HSE06 gives the (010) surface of monoclinic GaBiSe<sub>3</sub> in P2<sub>1</sub>/m (11.7 Å film) an ionisation energy of 6.00 eV. HSE06 gives the (11-20) surface of hexagonal AuSrP in P-6m2 (4.3 Å film) an ionisation energy of 3.30 eV.